Calculated properties

vulcanite CuTe in Pmmn, sheet, 2 layers by r2SCAN+D4 => work function φ 4.68 eV
sinoite (disilicon dinitride oxide), neutral V_Si defect, 30-atom cell by WC => net magnetic moment of the simulation cell (spin only) 4 μB, highest spin moment of any atom 0.757 μB